| crystal | space group | case | functional | remark | result |
|---|---|---|---|---|---|
| P substitutional at the S site of freestanding single-layer 2H-WS$_{2}$ | - | - | dielectric-dependent range-separated hybrid r2SCAN | such values missed their lab check | transition level above valence band (0/-1) 0.98 eV; transition level below conduction band (0/-1) 1.95 eV; transition level relative to the vacuum level (0/-1) -5.45 eV |
| diamond cubic Si | Fd-3m | interstitial Ag | HSE06 + a hydrogenic model with r2SCAN's band mass | a lower state may be missing; less sure for a partly filled d or f shell; this method missed its lab check | transition level above valence band (+1/0) 1.11 eV; transition level below conduction band (+1/0) 0.03 eV |
| α-quartz SiO$_{2}$ | P3$_{2}$21 | phosphorus interstitial | DD-RSH-CAM | a lower state may be missing; the host's gap may be too wide; this method missed its lab check | transition level above valence band (0/-1) 7.60 eV; transition level below conduction band (0/-1) 3.32 eV |
| free-standing 1T-PtSe$_{2}$ monolayer with Sn at the Se site | - | - | rev-vdW-DF2 | an unsure charge correction; such values missed their lab check | transition level above valence band (+2/+1) -0.58 eV; transition level below conduction band (+2/+1) 1.89 eV; transition level relative to the vacuum level (+2/+1) -6.45 eV; transition level above valence band (-1/-2) 1.79 eV; transition level below conduction band (-1/-2) -0.48 eV; transition level relative to the vacuum level (-1/-2) -4.07 eV |
| HfO$_{2}$ | Pca2$_{1}$ | hafnium-site magnesium adjacent to the hydrogen interstitial, in its lowest form at each charge | DD-r2SCAN | the pair may not be bound; not checked against measurements | transition level above valence band (-1/-3) 4.95 eV; pressure coefficient of the transition level's height above the valence band (-1/-3) 15 meV/GPa; pressure coefficient of the transition level's depth below the conduction band (-1/-3) -4 meV/GPa |
| same-plane nearest-neighbor selenium vacancy pair in an isolated 2H-MoSe$_{2}$ monolayer | - | - | rev-vdW-DF2 | such values missed their lab check | transition level above valence band (+1/0) -0.53 eV; transition level below conduction band (+1/0) 2.02 eV; transition level relative to the vacuum level (+1/0) -6.06 eV; transition level above valence band (0/-1) 1.22 eV; transition level below conduction band (0/-1) 0.28 eV; transition level relative to the vacuum level (0/-1) -4.32 eV |
| P_Se point defect in suspended monolayer GaSe | - | - | r2SCAN+rVV10 | such values missed their lab check | transition level above valence band (+1/0) 0.01 eV; transition level below conduction band (+1/0) 2.58 eV; transition level relative to the vacuum level (+1/0) -6.07 eV; transition level above valence band (0/-1) 0.97 eV; transition level below conduction band (0/-1) 1.62 eV; transition level relative to the vacuum level (0/-1) -5.11 eV |
| InGaZnO$_{4}$ | P2/m | zinc-site lithium adjacent to indium-site tungsten, with its cations ordered, in its lowest form at each charge | DD-r2SCAN | its two charges lie on unlike sites or axes; not checked against measurements | transition level above valence band (+2/+1) 2.65 eV; pressure coefficient of the transition level's height above the valence band (+2/+1) -39 meV/GPa; pressure coefficient of the transition level's depth below the conduction band (+2/+1) 62 meV/GPa |
| AlSb | F-43m | O on Sb's site | r2SCAN+rVV10 with HSE06 band edges | spin-orbit coupling matters here, and is left out; a charge may not be stable; this method missed its lab check | transition level above valence band (+1/0) 0.63 eV; transition level below conduction band (+1/0) 1.12 eV; transition level above valence band (0/-1) 0.69 eV; transition level below conduction band (0/-1) 1.07 eV |
| ordered Hf$_{0.5}$Zr$_{0.5}$O$_{2}$ | P-1 | zirconium-site arsenic, an ordered alloy | r2SCAN with HSE06 band edges | the host's gap may be too narrow; this method missed its lab check | transition level above valence band (+1/-1) 2.22 eV; transition level below conduction band (+1/-1) 3.16 eV |
| c-BN | - | molybdenum interstitial | DD-RSH-CAM | a lower state may be missing; less sure for a partly filled d or f shell; a charge may not be stable; this method missed its lab check | transition level above valence band (+4/+3) 0.05 eV; transition level below conduction band (+4/+3) 6.49 eV; transition level above valence band (+3/+2) 2.01 eV; transition level below conduction band (+3/+2) 4.53 eV |
| vacancy of Se beside a vacancy of Se in free-standing monolayer PdSe2 (pentagonal) | - | - | r2SCAN+rVV10 | such values missed their lab check | transition level above valence band (-1/-2) 2.23 eV; transition level below conduction band (-1/-2) -0.62 eV; transition level relative to the vacuum level (-1/-2) -3.38 eV |